First-principles data

| compound | symmetry | system | theory | remark | result |
|---|---|---|---|---|---|
| Zr-N scission by HF₂⁻ at an oxidized Zr nitride surface (aqueous, cluster model ZrF₃-NH₂) | - | 3 extra explicit H2O, [etchant] = 1 M, incoming ligand coordinates to the metal first | PBE0-D3(BJ)/SMD//B3LYP-D4 | this method missed its lab check; the change with temperature is unreliable; the metal has fewer neighbors than in many solids, so may react far more easily than its film; the metal may hold too few waters; ωB97M-V's barriers on metals are below measured ones | log10 of the Eyring rate per bond in s⁻¹ (80 °C, 1 mol/L of etchant) 5.8 |
| diamond cubic Si | Fd-3m | Au on Si's site next to interstitial Mn, charge -1, spin 5/2, about C3v symmetry, nucleus: Si with 3 Si at 2.33 to 2.39 Å, 1 Au at 2.43 Å and 1 Mn at 2.76 Å, 2.76 Å from the atom with the most spin, mean of 3 alike | hybrid DFT (HSE06) | sensitive to the k-mesh; rough, as it's sensitive to the k-mesh; the isotropic part lacks core polarization | isotropic ²⁹Si hyperfine coupling a -6.30 MHz; axial ²⁹Si hyperfine coupling b (A∥ = a + 2b) -1.24 MHz |
| w-aluminium nitride | - | Hf-Si pair (Hf_Al–Si_Al), charge -1, spin 1/2, about Cs symmetry, nucleus: Si with 3 N at 1.85 to 1.87 Å and 1 Hf at 2.58 Å, part of the defect, 2.58 Å from the atom with the most spin | PBEsol on HSE06 geometries | - | net spin on the atom (in its Voronoi cell) 0.160 electrons |
| a-In–Ga–Zn–O with cation ratio In:Ga:Zn = 3:1:1 | - | O atom (bonded to 4 In; 3.26 Å from the defect) at an O vacancy with one H 2.9 Å away (charge -1; as H on metal; the missing O was bonded to 2 In, 1 Ga and 1 Zn; the metals nearest to the vacant site are Ga at 1.4 Å, In at 2.0 Å, In at 2.2 Å, Zn at 2.4 Å and Ga at 3.2 Å) | DFT (r2SCAN) | not checked against measurements; a learned potential made the glass; the structure isn't a minimum in HSE06; it may ionize in a larger cell; metals trap two of the electrons, and in HSE06 such forms are almost never as stable as charge +1; without the cell's charged background, about 0.2 eV higher per unit of positive charge; with the core hole its sign may differ | initial-state O 1s binding-energy shift (relative to its element's mean in the defect-free film) 0.42 eV; initial-state O 1s binding-energy shift (relative to the same atom without the defect) 0.02 eV |
| ligand exchange Hf(N(CH₃)₂)4 + BCl₃ → Hf(N(CH₃)₂)3Cl + BCl₂N(CH₃)₂ in the gas phase | - | - | ωB97M-V//ωB97X-D3(BJ) | not checked against measurements | reaction enthalpy at 298 K -183.9 kJ/mol; Gibbs energy of reaction at 100 °C and 1 bar -183.1 kJ/mol; Gibbs energy of reaction at 200 °C and 1 bar -183.4 kJ/mol; Gibbs energy of reaction at 300 °C and 1 bar -183.8 kJ/mol; Gibbs energy of reaction at 400 °C and 1 bar -184.2 kJ/mol |
| TiN(111) with NH adsorbed at 100% of the lattice positions that the next N atoms would occupy | - | Al atom (bonded to 3 C, and to N of the surface) of intact adsorbed AlEt3, adsorbed at an areal density of 1.08/nm² | r²SCAN ΔSCF on r²SCAN+rVV10 geometries | its lab check passed, but had no case like this; an idealized termination; its calibration, in a metal, may not carry over; the hole is probably overscreened in this small cell | core-level Al 2p3/2 binding energy (from the Fermi level, calibrated to one measured line) 72.53 eV |
| MoF₆ on N(CH₃)₂-precovered (3.2 nm⁻²) Si-terminated tetragonal MoSi₂(112) | - | simulation cell of 1.24 nm² in the surface plane | rev-vdW-DF2 | - | net Bader charge on the adsorbate -1.77 e; work function change on adsorption 0.94 eV; highest harmonic wavenumber of the adsorbate 662 cm-1 |
| magnesia (MgO) | Fm3̄m | N-vacancy pair (N_O–V_O), charge 0, spin 1/2, about C2v symmetry, nucleus: Mg with 1 N at 2.04 Å and 4 O at 2.04 to 2.13 Å, 3.14 Å from the atom with the most spin, mean of 2 alike | hybrid DFT (HSE06) | - | quadrupole coupling eQVzz/h of ²⁵Mg -12.6 MHz; field-gradient asymmetry η 0.45; net spin on the atom (in its Voronoi cell) 0.095 electrons; net s spin on the atom (in its PAW sphere) 0.001 electrons; net p spin on the atom (in its PAW sphere) 0.004 electrons; net d spin on the atom (in its PAW sphere) 0.003 electrons |
| (2×1)-reconstructed Si₀.₅Ge₀.₅(100) with each dimer atom capped by a single Cl | - | F atom (bonded to Si of the surface; one of 3 alike) of reacted ClF3 (split into Cl (on Si) and 3 × F (on Si)), adsorbed at an areal density of 0.82/nm² | r²SCAN ΔSCF on r²SCAN+rVV10 geometries | one random arrangement of the alloy; other products may be lower | core-level F 1s binding energy (from the vacuum level of the adsorbate-free surface, calibrated to one measured line) 691.90 eV |
| subsurface interstitial O under the Si/Ti-terminated TiSi(210) surface | - | axes b < c < a, the most weakly bound atom of an adsorbed layer of 10.3 O atoms/nm² (10 per cell), with the others left on the surface, most stable site up to 2.15 Å deep | rev-vdW-DF2 | this method missed its lab check on pure metals | energy relative to O on the surface -0.31 eV |
| the reaction CuH* + H* → Cu* + H2* on Al/Cu-terminated η2-CuAl(001) (axes b < c < a) | - | - | RPBE//rev-vdW-DF2 | this method puts whole depositions too far uphill | reaction energy (each species adsorbed separately) 0.79 eV |
| tungsten silicide (WSi₂) | I4/mmm | W-rich by 0.2 at.% | r²SCAN + transition-state theory with r²SCAN vibrations | this method missed its lab check on diffusion in compounds; a lower path may exist; uses lower magnetic states in which it wasn't relaxed; may not be converged with the cell's size | Arrhenius activation energy at 300 °C of the net-transport (not tracer) diffusivity of whole formula units (along c) 3.47 eV; log10 of the net-transport (not tracer) diffusivity of whole formula units in cm²/s at 100 °C (along c) -50.2; log10 of the net-transport (not tracer) diffusivity of whole formula units in cm²/s at 300 °C (along c) -33.8; log10 of the net-transport (not tracer) diffusivity of whole formula units in cm²/s at 400 °C (along c) -29.3; prefactor of the net-transport (not tracer) diffusivity of whole formula units (along c) 0.0005 cm²/s; activation volume of the net-transport (not tracer) diffusivity of whole formula units (along c) 0.34 atomic volumes |
| tetragonal perovskite barium titanium oxide | - | K interstitial (Kᵢ) | r²SCAN with HSE06 band edges | the perfect host is probably unstable at 0 K; a lower state may be missing | highest stable charge 1 e; lowest stable charge 0.00 e |
| α-cristobalite SiO₂(101) with a single-silanol density of 4.9 nm⁻² | - | band of the rock of CH3 bonded to N (the highest in wavenumber of 3 such; 3 modes per cell) at the reacting site before the step O-Mo(NMe2)3* → O-MoH(NMe2)2* + MeN=CH2 (earlier: Mo(NMe2)4 binds at O-H and loses NMe2 as HNMe2), lateral cell size 1.6 nm² | r²SCAN+rVV10 | such values missed their lab check in r2SCAN+rVV10 | harmonic wavenumber of the band's lowest mode 1249 cm-1; harmonic wavenumber of the band's highest mode 1262 cm-1 |
| amorphous Ga-Zn-O with Ga:Zn = 2:1 | - | O atom (bonded to 3 Ga; 3.55 Å from the defect) at interstitial H (charge -1; as H on metal; nearest metals Ga at 1.6 Å, Ga at 2.5 Å, Ga at 2.9 Å, Ga at 3.0 Å and Ga at 3.2 Å) | HSE06 on r²SCAN geometries | such values missed their lab check; a learned potential made the glass; usually not the lowest form at this charge | quadrupole coupling C_Q of ¹⁷O 6.11 MHz |
| vanadium aluminium carbide (V₂AlC) | P6₃/mmc | Cr diffusing by the vacancy mechanism, Al-site substitutional–vacancy pair, vacancy also on the Al site | optB86b-vdW on r²SCAN geometries | - | magnetic moment of Cr (in the lowest state) 1.67 μB |
| a-LaAlO₃ | - | reaction Al-O + HF → Al-F + H-O of one molecule with one Al-O bond, at one 1.76 Å bond picked for a low product, with the attacked Al bonded to 4 O, and the leaving O to 2 Al and 1 La at angles of 95° and 121° to the bond, in the product | r²SCAN+rVV10 | a learned potential made the glass; other bonds change too; the molecule falls apart with no barrier; the attacked bond doesn't fully break | Bader charge of the attacked Al 2.51 e; Bader charge of the leaving O -1.55 e; Bader charge of the molecule's F -0.87 e; Bader charge of the transferred H 0.66 e |
| free-standing (101) slab of tetragonal (P42/nmc) Hf₀.₅Zr₀.₅O₂ with 5 cation layers | - | orientation given in the axes of a 3.6 × 3.6 × 5.2 Å cell, Hf planes alternating with Zr planes, 4 HF per surface, in-plane cell area 45 Å² | one-shot HSE06 on r²SCAN+rVV10 orbitals and geometries | not checked against measurements; the bare film is only metastable; it may have no barrier to the lower form; sensitive to the arrangement of H; only metastable | change in ionisation energy from the bare film (from the bulk band edge, mean of both faces) -0.73 eV |
| hydroxylated (0001) surface of α-Al₂O₃ at a bridging OH coverage of 15.3 nm⁻² | - | band of the O-H stretch of weakly hydrogen-bonded OH bonded to two Al (the higher in wavenumber of 2 such; one mode per cell) at the reacting site before the step O-SiMe3* + TiCl4 → O-TiCl3* + SiMe3Cl (earlier: SiMe3(NMe2) binds at O-H and loses NMe2 as HNMe2), lateral cell size 1.4 nm² | DFT (PBEsol) | not checked against measurements | infrared intensity (per cell, field normal to the surface) 61 km/mol |
| third intermediate in the aqueous cleavage of the Si-N bond of Si(NH2)3-NHBH2 (a cluster model of SiBN) by water (helped by H3PO4) | - | 3 further explicit waters, etchant at 1 mol/L, associative path; at this point: adduct | ωB97M-V/SMD//B3LYP-D4 | - | Si-N Wiberg bond order (bond to the leaving group) 0.73; intrinsic atomic orbital charge on the central Si 1.78 e; intrinsic atomic orbital charge on the leaving N -0.95 e; Si-O Wiberg bond order (new bond) 0.81 |
| sixfold-coordinated site on the α-AlF₃ (011̄2) surface | - | reaction Al(CH3)2* + F* + CH4(g) → Al(CH3)3* + HF(g) at a top Al atom (originally bonded to 6 F), lateral cell area of 1.92 nm² | r²SCAN+rVV10 | not checked against measurements | reaction energy of the ligand's uptake 2.79 eV |
| beta-gallia | C2/m | Ca-vacancy pair (Ca_Ga–V_Ga), at Ga sites with 4 O neighbors (average 1.84 Å) and 4 O neighbors (average 1.84 Å), spin moment 4 μB in the +2 charge state and 3 μB in the +1 charge state, with the +1 charge state in a metastable structure | hybrid DFT (HSE06) | it has rearranged away from the named sites; one charge is never the lowest (negative U); the same atoms are lower as another defect; the spin is unsure; the carrier changes its orbital on the way; from an extrapolated curve; such barriers missed their lab check, and real ones can be far lower | classical capture barrier from the configuration-coordinate curves (electron capture at charge +2) 0.84 eV; Marcus capture barrier (electron capture at charge +2) 0.98 eV |
| HfSiO₄/Si(001) stack | - | O atom (bonded to 1 Si at 1.67 Å and 2 Hf at 2.11 to 2.30 Å; 5.2 Å from the defect's centre; 3.2 Å into the amorphous HfSiO4 from the interface) at an O vacancy (charge +2; 2.8 Å into the amorphous HfSiO4 from the interface) in a stack | r²SCAN ΔSCF on HSE06 geometries | atoms' shifts narrowly missed their lab check; one small model of the interface; a final state kept from drawing electrons into an empty level | core-level O 1s binding-energy shift (relative to the mean line inside the amorphous HfSiO4 without the defect) 1.04 eV |
| molybdenite (molybdenum(IV) sulfide) | P6₃/mmc | C replacing S (C_S), 2H polytype, at the measured lattice, charge -1, C3v symmetry, local vibrational mode: the 2nd highest of 2, mainly a stretch of Mo-C, degenerate | DFT (r2SCAN) | - | harmonic wavenumber 587 cm-1; harmonic wavenumber (¹³C in place of ¹²C at the defect's C) 566 cm-1 |
| TiSi2 | Cmcm | Nb on Si's site, the lowest of the inequivalent sites, rich limits set by the pure elements or spontaneous vacancies, ignoring other compounds | DFT (r2SCAN) | not checked against measurements | solution energy (Ti-rich, Nb from bulk Nb) 0.24 eV; solution energy (Si-rich, Nb from bulk Nb) 0.95 eV |
| HCOOH(ads) → CHOH(ads) + O(ads) on acetylacetonate-covered Ru(0001) (2.5 ligands/nm²) | - | 1.59 nm² cell, acac: acetylacetonate | harmonic transition-state theory on rev-vdW-DF2 | this method missed its lab check on clean surfaces' barriers; any barrier to entering the layer is left out | log10 of the reaction probability per collision from the gas (300 °C, if the layer doesn't block it) -5.8 |
| a-Si₂N₂O terminated by NH₂ (1.7 nm⁻²), OH (3.4 nm⁻²) and NH (3.4 nm⁻²) | - | C atom (bonded to 3 F and C; one of 2 alike) of intact adsorbed hexafluoroacetylacetone (enol), adsorbed at an areal density of 0.85/nm² | r²SCAN+rVV10 | one small patch, and a learned potential made the glass; the surface is metastable, as it has a lower form; at best metastable, as a reacted form is lower | shortest bond length C-F 1.34 Å; longest bond length C-F 1.35 Å; bond length C-C 1.51 Å; height above the adsorbate-free surface's top heavy atom 1.4 Å |
| gaseous ZrCp(OH)2 | - | name: (cyclopentadienyl)dihydroxozirconium | G0W0@ωB97X-D3(BJ)//ωB97X-D3(BJ) | not checked against measurements | binding energy of occupied level 1 (counted from the highest, with levels of like energy grouped) 5.9 eV; binding energy of occupied level 2 (counted from the highest, with levels of like energy grouped) 9.0 eV; binding energy of occupied level 3 (counted from the highest, with levels of like energy grouped) 9.2 eV; binding energy of occupied level 4 (counted from the highest, with levels of like energy grouped) 11.0 eV; binding energy of occupied level 5 (counted from the highest, with levels of like energy grouped) 11.3 eV; binding energy of occupied level 6 (counted from the highest, with levels of like energy grouped) 11.5 eV |
| tetraboron carbide (B₄C) | Cm | Pt interstitial (Ptᵢ) | G0W0 from r²SCAN + r²SCAN relaxation energies | a lower state may be missing; spin-orbit coupling matters here, and is left out; less sure for a partly filled d or f shell; the host's gap may be too narrow; not converged with the cell's size; not checked against measurements | transition level above valence band (+1/0) 0.96 eV; transition level above valence band (0/-2) 3.21 eV |
| interstitial O atom near the interface of an Al₂O₃ layer on Ge(001) | - | 0.1 Å into the amorphous Al2O3 from interface 2, the lower (001) face of Ge against Al2O3, bonded to 1 Al + 2 Ge at charge 0, bonded to 2 Ge at charge -2 | hybrid DFT (HSE06) | one site in one model; a metastable level; includes a wider rearrangement of the stack; its rebonding leaves an atom further out short of a bond; the defect moves or rebonds away from this site; not converged with the cell's size; this method missed its lab check | transition level above valence band of Ge (-1/-2) 0.45 eV; transition level below conduction band of Ge (-1/-2) 0.22 eV; transition level above valence band of amorphous Al2O3 (-1/-2) 2.70 eV; transition level below conduction band of amorphous Al2O3 (-1/-2) 2.73 eV |
| interstitial C atom close to the interface between SiO₂ and 4H-SiC(11̄00) | - | 1.0 Å into the amorphous SiO2 from interface 2, bonded to 1 C + 1 O at charge +2, bonded to 1 C + 1 O + 1 Si at charge -2 | hybrid DFT (HSE06) | one site in one model; one charge is only metastable; not converged with the cell's size; this method missed its lab check | transition level above valence band of 4H-SiC (-1/-2) 4.07 eV; transition level below conduction band of 4H-SiC (-1/-2) -0.93 eV; transition level above valence band of amorphous SiO2 (-1/-2) 6.54 eV; transition level below conduction band of amorphous SiO2 (-1/-2) 0.93 eV |
| SnS-type monolayer of SnSiTe₂ (Si and Te above, Sn and Te below) | - | in a form that is relaxed from a start with the two planes slid opposite ways, and the metals close together between the chalcogens, on the polar form's lattice | DFT (r2SCAN) | not checked against measurements; the gap closes away from the polar form, so it's sensitive to the k-mesh | energy relative to the polar form -325.07 meV per 4-atom cell |